[r2SCAN+U] ScFeCu2O4 [P-3m1]: band-gap shift per unit pressure = 5.1 meV/GPa, calculated band gap volume deformation potential = -0.74 eV, calculated rate of change of the minimum vertical gap with the natural logarithm of volume = -0.93 eV, normalized volume derivative of the magnetic moment, (V/M)(dM/dV) = 0.07, K = 145 GPa
[r2SCAN+rVV10] RbInTe2 [I4/mcm]: band-gap shift per unit pressure = -44.4 meV/GPa, calculated band gap volume deformation potential = 0.90 eV, calculated rate of change of the minimum vertical gap with the natural logarithm of volume = 0.25 eV, K = 20.2 GPa
[DFT-r2SCAN] TiBaP2S8 [P-3]: band-gap shift per unit pressure = -11.1 meV/GPa, calculated band gap volume deformation potential = 0.40 eV, calculated rate of change of the minimum vertical gap with the natural logarithm of volume = 0.39 eV, K = 35.6 GPa
[DFT-r2SCAN] Mg3CrN4 [Pmn21]: band-gap shift per unit pressure = 14.4 meV/GPa, calculated band gap volume deformation potential = -1.93 eV, calculated rate of change of the minimum vertical gap with the natural logarithm of volume = -1.40 eV, K = 134 GPa
[DFT-r2SCAN] AgGeF5 [C2/c]: band-gap shift per unit pressure = -41.7 meV/GPa, calculated band gap volume deformation potential = 1.39 eV, calculated rate of change of the minimum vertical gap with the natural logarithm of volume = 0.68 eV, K = 33.2 GPa
[DFT-r2SCAN] Pt4BaAs6 [C2/c]: band-gap shift per unit pressure = 11.0 meV/GPa, calculated band gap volume deformation potential = -1.37 eV, calculated rate of change of the minimum vertical gap with the natural logarithm of volume = -2.02 eV, K = 124 GPa
[DFT-r2SCAN] CaC2-type SrC2: band-gap shift per unit pressure = -66.0 meV/GPa, calculated band gap volume deformation potential = 3.36 eV, calculated rate of change of the minimum vertical gap with the natural logarithm of volume = 2.25 eV, K = 50.8 GPa
[r2SCAN+U] NaMo2O2(PO4)(P2O7) [P21/c]: band-gap shift per unit pressure = 4.6 meV/GPa, calculated band gap volume deformation potential = -0.25 eV, calculated rate of change of the minimum vertical gap with the natural logarithm of volume = -1.83 eV, normalized volume derivative of the magnetic moment, (V/M)(dM/dV) = 0.09, K = 54.2 GPa
[r2SCAN+U] CaFe2Ti2(PO4)6 [R3]: band-gap shift per unit pressure = 87.6 meV/GPa, calculated band gap volume deformation potential = -4.90 eV, calculated rate of change of the minimum vertical gap with the natural logarithm of volume = -4.98 eV, normalized volume derivative of the magnetic moment, (V/M)(dM/dV) = 0.86, K = 55.9 GPa
[r2SCAN+U] FeRb3O3 [C2/m]: band-gap shift per unit pressure = 65.1 meV/GPa, calculated band gap volume deformation potential = -2.50 eV, calculated rate of change of the minimum vertical gap with the natural logarithm of volume = -2.50 eV, normalized volume derivative of the magnetic moment, (V/M)(dM/dV) = 0.04, K = 38.4 GPa
[r2SCAN+rVV10] Li3VO4·8H2O [P1]: band-gap shift per unit pressure = 15.7 meV/GPa, calculated band gap volume deformation potential = -0.67 eV, calculated rate of change of the minimum vertical gap with the natural logarithm of volume = -0.66 eV, K = 42.7 GPa
[r2SCAN+rVV10] RbSO2Br [Pmmn]: band-gap shift per unit pressure = -45.2 meV/GPa, calculated band gap volume deformation potential = 0.71 eV, calculated rate of change of the minimum vertical gap with the natural logarithm of volume = 0.70 eV, K = 15.7 GPa
[DFT-r2SCAN] AuCa2N [R-3m]: band-gap shift per unit pressure = -38.0 meV/GPa, calculated band gap volume deformation potential = 2.32 eV, calculated rate of change of the minimum vertical gap with the natural logarithm of volume = 2.32 eV, K = 61.1 GPa
[DFT-r2SCAN] MnBaS3 [P63/mmc]: band-gap shift per unit pressure = -33.7 meV/GPa, calculated band gap volume deformation potential = 1.64 eV, calculated rate of change of the minimum vertical gap with the natural logarithm of volume = 1.64 eV, normalized volume derivative of the magnetic moment, (V/M)(dM/dV) = 0.37, K = 48.5 GPa
[r2SCAN+U] Li4NiRuO6 [C2]: band-gap shift per unit pressure = 3.1 meV/GPa, calculated band gap volume deformation potential = -0.34 eV, calculated rate of change of the minimum vertical gap with the natural logarithm of volume = -0.23 eV, normalized volume derivative of the magnetic moment, (V/M)(dM/dV) = 0.28, K = 112 GPa
[r2SCAN+U] AlMnBaF7 [C2/c]: band-gap shift per unit pressure = 18.0 meV/GPa, calculated band gap volume deformation potential = -1.32 eV, calculated rate of change of the minimum vertical gap with the natural logarithm of volume = -0.96 eV, normalized volume derivative of the magnetic moment, (V/M)(dM/dV) = 0.02, K = 73.7 GPa
[r2SCAN+rVV10] C18H16MnN5O4 [P-1]: band-gap shift per unit pressure = -66.3 meV/GPa, calculated band gap volume deformation potential = 1.04 eV, normalized volume derivative of the magnetic moment, (V/M)(dM/dV) = 0.02, K = 15.7 GPa
[DFT-r2SCAN] LiSm2OsO6 [P21/c] (remark: 4f levels left out; 4f moments left out): band-gap shift per unit pressure = -16.3 meV/GPa, calculated band gap volume deformation potential = 2.14 eV, calculated rate of change of the minimum vertical gap with the natural logarithm of volume = 2.14 eV, normalized volume derivative of the magnetic moment, (V/M)(dM/dV) = 0.12, K = 132 GPa
[r2SCAN+rVV10] C10H8N2O4S [P-1]: band-gap shift per unit pressure = -129 meV/GPa, calculated band gap volume deformation potential = 2.04 eV, calculated rate of change of the minimum vertical gap with the natural logarithm of volume = 1.62 eV, K = 15.8 GPa
[r2SCAN+rVV10] ZnTmCsSe3 [Cmcm] (remark: 4f levels left out): band-gap shift per unit pressure = -68.9 meV/GPa, calculated band gap volume deformation potential = 2.01 eV, calculated rate of change of the minimum vertical gap with the natural logarithm of volume = 0.24 eV, K = 29.1 GPa
[DFT-r2SCAN] ZrSc3Ag3S8 [R-3m]: band-gap shift per unit pressure = -42.5 meV/GPa, calculated band gap volume deformation potential = 2.72 eV, calculated rate of change of the minimum vertical gap with the natural logarithm of volume = 2.50 eV, K = 64.1 GPa
[DFT-r2SCAN] RbEr2Cu3S5 [Cmcm] (remark: 4f levels left out): band-gap shift per unit pressure = -32.8 meV/GPa, calculated band gap volume deformation potential = 2.02 eV, calculated rate of change of the minimum vertical gap with the natural logarithm of volume = -0.02 eV, K = 61.7 GPa
[r2SCAN+rVV10] SrSn2I6 [C2/m]: band-gap shift per unit pressure = -69.5 meV/GPa, calculated band gap volume deformation potential = 0.94 eV, calculated rate of change of the minimum vertical gap with the natural logarithm of volume = 1.54 eV, K = 13.6 GPa
[r2SCAN+rVV10] YPSe2S2 [P-1]: band-gap shift per unit pressure = -134 meV/GPa, calculated band gap volume deformation potential = 2.74 eV, calculated rate of change of the minimum vertical gap with the natural logarithm of volume = 2.72 eV, K = 20.4 GPa
[r2SCAN+rVV10] CuC4N10H10Cl2 [P-1]: band-gap shift per unit pressure = -86.8 meV/GPa, calculated band gap volume deformation potential = 1.68 eV, calculated rate of change of the minimum vertical gap with the natural logarithm of volume = 1.56 eV, K = 19.4 GPa
[DFT-r2SCAN] normal spinel SnMg2O4: band-gap shift per unit pressure = 29.6 meV/GPa, calculated band gap volume deformation potential = -4.67 eV, calculated rate of change of the minimum vertical gap with the natural logarithm of volume = -4.67 eV, K = 158 GPa
[DFT-r2SCAN] N2H8NaAlF6 [Fm-3m]: band-gap shift per unit pressure = 144 meV/GPa, calculated band gap volume deformation potential = -6.63 eV, calculated rate of change of the minimum vertical gap with the natural logarithm of volume = -6.63 eV, K = 46.0 GPa
[DFT-r2SCAN] Ag2SrGeSeS3 [P1]: band-gap shift per unit pressure = -27.0 meV/GPa, calculated band gap volume deformation potential = 1.12 eV, calculated rate of change of the minimum vertical gap with the natural logarithm of volume = 2.02 eV, K = 41.5 GPa
[r2SCAN+rVV10] C2H6NaO3PSe [P21/c]: band-gap shift per unit pressure = -176 meV/GPa, calculated band gap volume deformation potential = 1.42 eV, calculated rate of change of the minimum vertical gap with the natural logarithm of volume = 1.42 eV, K = 8.1 GPa
[r2SCAN+U] FeMnLiF6 [P321]: band-gap shift per unit pressure = -43.8 meV/GPa, calculated band gap volume deformation potential = 3.66 eV, calculated rate of change of the minimum vertical gap with the natural logarithm of volume = 3.69 eV, normalized volume derivative of the magnetic moment, (V/M)(dM/dV) = 0.09, K = 83.5 GPa
[DFT-r2SCAN] Rh4MgCu2S8 [R-3m]: band-gap shift per unit pressure = -0.6 meV/GPa, calculated band gap volume deformation potential = 0.07 eV, calculated rate of change of the minimum vertical gap with the natural logarithm of volume = 0.31 eV, K = 114 GPa
[r2SCAN+rVV10] NbS3-I [P-1]: band-gap shift per unit pressure = -59.8 meV/GPa, calculated band gap volume deformation potential = 2.36 eV, calculated rate of change of the minimum vertical gap with the natural logarithm of volume = 1.87 eV, K = 39.4 GPa